Crystal; Case; Method; Remark; Result
O vacancy near the SiO2/Si(001) interface (model 3); 2.0 Å into the amorphous SiO2 from interface 1, total charge +1, reaction: among the atoms of Si-H-Si, a step that breaks Si-H and forms Si-Si and O-H; hybrid DFT (HSE06); "one path at one site in one model; a more direct path may be much lower; not checked against measurements"; forward energy barrier 2.72 eV
InN (space group P6_3mc) doped with 4.5×10²⁰ cm⁻³ of Ge replacing 1.39% of the In atoms; neutral dopants arranged periodically, fixed undoped r2SCAN cell, without spin-orbit interaction; LAK on r²SCAN geometries; not checked against measurements; Fermi level position above the CBM (pristine host, same electron density, compensating jellium) 1.181 eV
surface reaction RuCl2(CO)3(a) → RuCl2(CO)2(a) + CO(a) on Al-terminated RuAl(100) with H preadsorbed at 13.0 atoms nm⁻²; lateral cell area: 1.07 nm²; rev-vdW-DF2; "this method missed its lab check on clean surfaces' barriers; the barrier may be too high, as the path starts above the reactants' lowest state; the layer rearranges into a higher form than its reference, and a lower one may exist; any barrier to entering the layer is left out"; ETS relative to the gas-phase reactant -4.08 eV
non-crystalline In-Ga oxide of metal composition In:Ga = 3:1; "In atom (bonded to 5 O and 1 H; to 5 O without the defect; 2.07 Å from the defect) at interstitial H (charge -1; as H on metal; nearest metals In at 2.0 Å, In at 2.1 Å, In at 2.1 Å, In at 2.4 Å and In at 4.0 Å)"; DFT (r2SCAN); "not checked against measurements; a learned potential made the glass; usually not the lowest form at this charge; without the cell's charged background, about 0.2 eV higher per unit of positive charge; with the core hole its sign may differ"; "initial-state In 1s core-level shift (CLS) from the mean In binding energy in the defect-free film -0.23 eV; initial-state indium 1s core-electron binding energy minus that of the same atom without the defect -0.03 eV"